When ScAlN2 [P4/mmm] (+1.6% biaxial strain in the (001) plane) is calculated with PET-MAD-S 1.6 (machine-learned potential), the volume per atom is 10.2 Å³ per atom.
We ran HSE06+D3 on HSF [P2$_1$2$_1$2$_1$, No. 19] (remark: doubtful: two programs disagree under rVV10) and found that its calculated E$_g$^dir is 3.713 eV.
We ran SevenNet-l3i5 (machine-learned potential) on Cs$_2$LiTlCl$_6$ [Fm$\bar{3}$m, No. 225] ((001)-plane biaxial strain: +1.5%) and found that its volume per atom is 30.2 Å³ per atom.
We ran GAM on ZrGeO$_4$ (zirconium germanate) [Cmmm, No. 65] and found that its hole eff. mass (directional harmonic avg.) is 1.885 m0, its Hill-averaged shear modulus G$_H$ is 98.54 GPa, its polycrystalline Young's modulus (Hill) is 250.8 GPa, its VRH Poisson's ratio is 0.273 and its longitudinal wave velocity of the polycrystalline aggregate is 7.599 km/s.
We ran PBEsol on ZrGa2In [P4/mmm] (remark: without LO-TO splitting) and found that its highest phonon wavenumber at q = 0 (without LO–TO splitting) is 207 cm⁻¹.
When BaSr$_7$Si$_{16}$ [Pm, No. 6] is calculated with PET-OMat-S (machine-learned potential), the volume per atom is 26.4 Å³ per atom.
When LaSi$_2$NbO$_8$ [I$\bar{4}$m2, No. 119] is calculated with PBEsol (remark: without LO-TO splitting), the highest phonon wavenumber at q = 0 (without LO–TO splitting) is 1031 cm⁻¹.
We ran LDA on Cu$_2$GaAl$_2$ [P$\bar{3}$m1, No. 164] and found that its electronic DOS in a window of about ±0.2 eV centered on the Fermi energy is 0.285 states/eV per atom.
We ran PET-OMAD-S (machine-learned potential) on Sc6In2CN [Fm-3m] and found that its Hill-averaged shear modulus G$_H$ is 82.83 GPa, its polycrystalline Young's modulus (Hill) is 196.2 GPa, its largest normal-mode wavenumber at the simulation cell's Brillouin-zone center is 524.2 cm⁻¹, its formation energy referenced to the Pm$\bar{3}$m phases of Sc$_3$InN and Sc$_3$InC is -12.13 meV per atom, its VRH Poisson's ratio is 0.184 and its longitudinal wave velocity of the polycrystalline aggregate is 6.593 km/s.
When MgCdGe$_2$P$_4$ [I$\bar{4}$, No. 82] is calculated with LMBJ (remark: doubtful), the average electron effective mass is 0.30 m0.
We ran BLYP+D3(BJ)+SOC on RbCdIrH$_6$ [F$\bar{4}$3m, No. 216] and found that its volume per atom is 11.6 Å³ per atom.
We ran TM on CuSnAsTe [R3m, No. 160] and found that its volume per atom is 26.5 Å³ per atom.
When ZrMoGeS$_6$ [P3m1, No. 156] is calculated with rVV10 (remark: without LO-TO splitting), the highest phonon wavenumber at q = 0 (without LO–TO splitting) is 370 cm⁻¹.
When ZrSc7As4 [I-42m] is calculated with PBEsol, the volume per atom is 19.3 Å³ per atom.
We ran PBE0 on AcBr2I [Cmcm] (+3% uniaxial strain along [010], other dimensions held) and found that its calculated band-gap energy is 4.51 eV.
When Cd$_2$Hg$_3$STe$_4$ [Cm, No. 8] is calculated with MACE-MPA-0 (machine-learned potential), the formation energy per atom is -0.30 eV per atom.